Computed values

formula & symmetry & case & method & result \\
\hline
Zn2B2O5 & P-1 & - & HSE & computed energy band gap 5.76 eV \\
AgBr₃Pb & R3̄ & - & r2SCAN+rVV10 & E_f -0.77 eV per atom \\
BF₃ & P4₁2₁2 & - & r2SCAN+D4 & energy relative to competing phases -552 meV per atom \\
Br₁₂Mn₃W₂ & C2/m & element: W & PBEsol+U+V (U and V by linear response) & largest magnetic moment on any atom calculated with PBEsol+U+V 4.57 Bohr magnetons \\
scheelite ErO₄V & - & - & GGA-PBE & rigidity modulus 60 GPa; Young's modulus (Y) 159 GPa \\
YbNi4B & P6/mmm & - & r²SCAN & E_f -0.39 eV per atom \\
Fe2MoAl & Fm-3m & - & r²SCAN & crystal density 7.51 g/cm³; energy relative to competing phases 91 meV per atom; cohesive energy Ec 4.75 eV per atom; density of states at the Fermi level 0.54 per eV per atom \\
CoHO₂ & P6₃mc & - & r2SCAN+rVV10 & E_f -1.29 eV per atom \\
KLaO₂ & R3̄m & gap: HSE06, wavelength: 589, thickness: 500 & an independent-particle absorption spectrum (r2SCAN, shifted to HSE06's gap) & Abbe number 36.6 \\
NaY2CuS4 & Cmcm & - & r²SCAN & E_f -1.87 eV per atom \\
HgMn₂Po₄ & Fd3̄m & - & r²SCAN & cell volume per atom 32.5 Å3/atom \\
double perovskite Ca₂FeO₆Os & - & - & r2SCAN+U & cell volume per atom 11.4 Å3/atom \\
F₁₂Sb₃Sc & Cm & - & r2SCAN+D3 & crystal density 4.66 g/cm³; energy relative to competing phases 62 meV per atom \\
Ta3S4 & P-3m1 & - & r2SCAN+rVV10 & E_f -1.12 eV per atom \\
B₂CaRu₂ & I4/mmm & no spin & r²SCAN & cell volume per atom 15.5 Å3/atom \\
PbBiO2I & Cmcm & - & HSE & computed direct band gap 3.28 eV \\
Fe₂KP₂ & I4/mmm & no spin & r²SCAN & cell volume per atom 17.9 Å3/atom \\
Cu₃O₄Sr & Cmmm & - & r2SCAN+rVV10 & rigidity modulus 46.8 GPa; Young's modulus (Y) 122 GPa \\
BaCuFeS3 & Ama2 & transition: Néel & r2SCAN fit to orders & Curie-Weiss temperature from energy mapping -1454 K; spin-wave bandwidth from exchange constants fitted to magnetic orderings 285 meV; spin-wave velocity vsw from exchange constants fitted to different magnetic orders 105.0 km s⁻¹ \\
Ba₃FeO₅ & Fmmm & - & r2SCAN+U & crystal density 5.85 g/cm³; energy relative to competing phases 26 meV per atom; density of states at the Fermi level 0.28 per eV per atom \\
EuGe₂Mn₂ & I4/mmm & - & r²SCAN & E_f -0.57 eV per atom \\
KLaMg₂Pb₂ & P4/nmm & no spin & r²SCAN & cell volume per atom 31.6 Å3/atom \\
Be₂HO₄V & P3̄m1 & - & r2SCAN+rVV10 & net spin moment 0.00 Bohr magnetons per atom \\
AgI₄K₃ & P4̄2₁c & - & r2SCAN+rVV10 & E_f -1.31 eV per atom \\